Simulation summary

BaMn₄B (Pnma) | DFT (PBE) | largest spin moment on one atom: 3.260 μB